Calculated properties

We ran r²SCAN on chalcopyrite beryllium silicon nitride (temperature: 300) and found that its lattice thermal conductivity in its best direction at 300 K by the Boltzmann equation in r2SCAN is 204.76 W/(m K), its mean lattice thermal conductivity with one isotope of each element at 300 K by the Boltzmann equation in r2SCAN is 187.33 W/(m K), its share of the heat-carrying phonons' scattering that is by four-phonon collisions at 300 K by the Boltzmann equation in r2SCAN is 2.1 %, its free path beyond which half of the heat is carried at 300 K by the Boltzmann equation in r2SCAN is 178.9 nm, its lattice thermal conductivity along a at 300 K by the Boltzmann equation in r2SCAN is 166.51 W/(m K) and its lattice thermal conductivity along b at 300 K by the Boltzmann equation in r2SCAN is 166.51 W/(m K).
When SiBCP [R3m] (temperature: 300) is calculated with r²SCAN, the lattice thermal conductivity in its best direction at 300 K by the Boltzmann equation in r2SCAN is 374.51 W/(m K), the mean lattice thermal conductivity with one isotope of each element at 300 K by the Boltzmann equation in r2SCAN is 386.93 W/(m K), the share of the heat-carrying phonons' scattering that is by four-phonon collisions at 300 K by the Boltzmann equation in r2SCAN is 2.0 %, the free path beyond which half of the heat is carried at 300 K by the Boltzmann equation in r2SCAN is 323.3 nm, the lattice thermal conductivity along a at 300 K by the Boltzmann equation in r2SCAN is 374.51 W/(m K) and the lattice thermal conductivity along b at 300 K by the Boltzmann equation in r2SCAN is 374.51 W/(m K).